the gas-phase dissociation InCl2(dmp) → InCl2 + dmp (dmp: 3-dimethylaminopropyl) was studied in ωB97M-V//ωB97X-D3(BJ) (remark: not checked against measurements), where its bond dissociation energy at 0 K equals 3.59 eV.

Within B2GP-PLYP-D3(BJ)//ωB97X-D3(BJ), the reaction CHFBr(g) → CHBr(g) + F(g) (remark: not checked against measurements; a ground state's spin is unsure) is found to have a bond dissociation energy at 0 K of 4.86 eV.

the gas-phase dissociation PH(iPr) → P(iPr) + H was studied in PBE0-D3(BJ)//ωB97X-D3(BJ) (remark: not checked against measurements), where its bond dissociation energy at 0 K equals 3.14 eV.

the reaction SeF₃(g) → SeF₂(g) + F(g) was studied in PBE0-D3(BJ)//ωB97X-D3(BJ) (remark: not checked against measurements), where its bond dissociation energy at 0 K equals 2.75 eV.

the reaction BiOCl(g) → BiCl(g) + O(g) was studied in PBE0-D3(BJ)//ωB97X-D3(BJ) (remark: not checked against measurements), where its bond dissociation energy at 0 K equals 3.24 eV.

the gas-phase dissociation InCl2(NEtMe) → InCl(NEtMe) + Cl was studied in r2SCAN-D4//ωB97X-D3(BJ) (remark: not checked against measurements), where its bond dissociation energy at 0 K equals 3.59 eV.

the gas-phase dissociation BCl(OiPr) → B(OiPr) + Cl was studied in PBE0-D3(BJ)//ωB97X-D3(BJ) (remark: not checked against measurements), where its bond dissociation energy at 0 K equals 3.42 eV.

Within ωB97M-V//ωB97X-D3(BJ), the gas-phase dissociation GaMe2(NCO) → GaMe(NCO) + CH3 (remark: not checked against measurements) is found to have a bond dissociation energy at 0 K of 3.23 eV.

the gas-phase dissociation GaMe(dmae) → Ga(dmae) + CH3 (dmae: 2-dimethylaminoethoxo) was studied in ωB97M-V//ωB97X-D3(BJ) (remark: not checked against measurements), where its bond dissociation energy at 0 K equals 1.04 eV.

Within r2SCAN-D4//ωB97X-D3(BJ), the gas-phase dissociation GaMe3(SMe2) → GaMe2(SMe2) + CH3 (remark: not checked against measurements) is found to have a bond dissociation energy at 0 K of 2.98 eV.

Within CCSD(T)//ωB97X-D3(BJ), Pd(OH)(g) dissociating to Pd(g) and OH(g) (remark: not checked against measurements) is found to have a bond dissociation energy at 0 K of 2.34 eV.

the reaction BiI₂(g) → BiI(g) + I(g) was studied in ωB97M-V//ωB97X-D3(BJ) (remark: not checked against measurements), where its bond dissociation energy at 0 K equals 1.62 eV.

the reaction SnCl₂(CO)(g) → SnCl(CO)(g) + Cl(g) was studied in r2SCAN-D4//ωB97X-D3(BJ) (remark: not checked against measurements), where its bond dissociation energy at 0 K equals 3.70 eV.

the gas-phase reaction Ni(allyl) → Ni + allyl was studied in PBE0-D3(BJ)//ωB97X-D3(BJ) (remark: not checked against measurements), where its bond dissociation energy at 0 K equals 1.84 eV.

the reaction MoH₂Cl(g) → MoH₂(g) + Cl(g) was studied in PBE0-D3(BJ)//ωB97X-D3(BJ) (remark: not checked against measurements), where its bond dissociation energy at 0 K equals 3.91 eV.

Within B2GP-PLYP-D3(BJ)//ωB97X-D3(BJ), the reaction ZrCl(NH₂)(g) → Zr(NH₂)(g) + Cl(g) (remark: not checked against measurements; a ground state's spin is unsure; spin-contaminated) is found to have a bond dissociation energy at 0 K of 5.23 eV.

Within PBE0-D3(BJ)//ωB97X-D3(BJ), the gas-phase dissociation GeF4(NMe3) → GeF3(NMe3) + F (remark: not checked against measurements) is found to have a bond dissociation energy at 0 K of 5.06 eV.

the gas-phase dissociation SiClBr2 → SiClBr + Br was studied in B2GP-PLYP-D3(BJ)//ωB97X-D3(BJ) (remark: not checked against measurements), where its bond dissociation energy at 0 K equals 2.19 eV.

Within ωB97M-V//ωB97X-D3(BJ), the gas-phase dissociation ReBr5 → ReBr4 + Br (remark: not checked against measurements; far from the other functionals) is found to have a bond dissociation energy at 0 K of 1.82 eV.

Within B2GP-PLYP-D3(BJ)//ωB97X-D3(BJ), the gas-phase dissociation SnH3(SiMe3) → SnH2(SiMe3) + H (remark: not checked against measurements) is found to have a bond dissociation energy at 0 K of 3.03 eV.

the gas-phase dissociation ZnMe2(NMe3) → ZnMe(NMe3) + CH3 was studied in PBE0-D3(BJ)//ωB97X-D3(BJ) (remark: not checked against measurements), where its bond dissociation energy at 0 K equals 3.05 eV.

Within PBE0-D3(BJ)//ωB97X-D3(BJ), the gas-phase dissociation tBuCl → CH3CClCH3 + CH3 (parent molecule: tert-butyl chloride) (remark: not checked against measurements) is found to have a bond dissociation energy at 0 K of 3.49 eV.

the gas-phase dissociation Ta(NEt)I3 → Ta(NEt)I2 + I was studied in B2GP-PLYP-D3(BJ)//ωB97X-D3(BJ) (remark: not checked against measurements), where its bond dissociation energy at 0 K equals 3.76 eV.

Within ωB97M-V//ωB97X-D3(BJ), the gas-phase dissociation NbOF → NbF + O (remark: not checked against measurements) is found to have a bond dissociation energy at 0 K of 7.35 eV.